First-principles data

reaction Rh(acac)(cod)* → Rh(cyclo[CH2CH2CHCHCH2CHCHCH])(acac)* + H* on Rh(211), acac: acetylacetonate, cod: 1,5-cyclooctadiene | rev-vdW-DF2 (remark: this method puts whole depositions too far uphill; an adsorbate's ring lies on the surface, and has nearly left its metal) | ΔrE for separately adsorbed species -0.77 eV
the reaction Ir(MeCp)(chd)* → Ir(MeCp)* + chd* on Ir(111) precovered with 1.2 (MeCp) per nm², 1.61 nm² cell, chd: 1,3-cyclohexadiene | r2SCAN+rVV10//rev-vdW-DF2 (remark: the same calculation in rev-vdW-DF2 missed its lab check on clean surfaces' barriers; the path may rise further; only an estimate, as no saddle converged) | forward activation barrier from the adsorbed reactant 0.90 eV
monoclinic HfO2 (P21/c), C on O's site next to W on Hf's site, charge 0, on the O site with 3 Hf at 2.04 to 2.14 Å | DFT-r2SCAN (remark: such values missed their lab check) | O 1s core-electron binding energy shift ΔCEBE referenced to defect-free bulk (initial-state model, mean of 2 atoms at a distance of 2.2 Å from the defect centre) 0.35 eV | O 1s EB(defective) − EB(pristine) in the initial-state picture for an atom 2.3 Å from the defect centre 0.14 eV | O 1s EB(defective) − EB(pristine) in the initial-state picture for an atom 2.5 Å from the defect centre 0.33 eV | O 1s EB(defective) − EB(pristine) in the initial-state picture for an atom 2.7 Å from the defect centre 0.19 eV | O 1s core-electron binding energy shift ΔCEBE referenced to defect-free bulk (initial-state model, mean of 2 atoms at a distance of 3.2 Å from the defect centre) 0.01 eV | O 1s EB(defective) − EB(pristine) in the initial-state picture for an atom 3.3 Å from the defect centre -0.25 eV
Mo(C6H6)2 on the (321) surface of molybdenum precovered with 10.8 NH species per nm², 1.67 nm² cell | rev-vdW-DF2 (remark: an adsorbed state may be short-lived; it may split as it lands) | net Bader charge of the adsorbate -0.03 e | work function change upon adsorption, ΔΦ -0.08 eV | largest harmonic frequency of the adsorbed species 3075 cm⁻¹
wurtzite GaN alloyed with Zn and Mo at 25% and 8.33% of the cation sites, respectively, stress-free, one quasi-random Ga32Zn12Mo4N48 cell, uniform polarization reversal through the layered hexagonal structure | HSE06 on r2SCAN+rVV10 geometries (remark: not checked against measurements; an electronic state is unsure; a structure has almost no gap, so the k-mesh may be too coarse; a structure wasn't relaxed in its final electronic state) | energy barrier to polarisation reversal, ΔEb 334.3 meV per formula unit
a-Ga-Zn-O (cation ratio Ga:Zn = 5:1), Ga atom (neighbours O at 1.83, 1.88, 1.89 and 1.91 Å; nearest metal Ga at 3.00 Å; 2.52 Å from the defect) at an O vacancy (charge +2; the missing O was bonded to 3 Ga; nearest metals Ga at 2.2 Å, Ga at 2.5 Å, Ga at 2.6 Å, Ga at 3.1 Å and Zn at 3.1 Å) | LAK ΔSCF on r2SCAN geometries (remark: not checked against measurements; a learned potential made the glass; without the cell's charged background, about 0.2 eV higher per unit of positive charge) | core-electron binding energy shift ΔCEBE of Ga 2p from the Ga mean in the defect-free film 0.64 eV
SnF4(001) slab, reaction Sn* + 4 F* + Hdmae(g) → Sn vacancy + SnF3(dmae)(g) + HF(g) (dmae = 2-dimethylaminoethoxide) at a top Sn atom (originally bonded to 6 F), 1.65 nm² cell | HSE06-D3(BJ)//r2SCAN+rVV10 (remark: r2SCAN+rVV10 missed its lab check on which materials etch) | ΔE_overall per atom removed 3.25 eV
Ga2O3 with an amorphous structure, Ga atom (with a share of the trapped electrons; neighbours O at 1.84, 1.88 and 1.95 Å; nearest metal Ga at 2.42 Å; 2.97 Å from the defect) at interstitial H (charge -1; as a hydroxyl; nearest metals Ga at 2.4 Å, Ga at 2.5 Å, Ga at 2.8 Å, Ga at 3.0 Å and Ga at 3.0 Å) | LAK on r2SCAN geometries (remark: such values missed their lab check; a learned potential made the glass; metals trap two of the electrons; includes a lasting rearrangement of the glass) | quadrupole interaction constant C_Q of the ⁷¹Ga nucleus -25.7 MHz | η (EFG) 0.63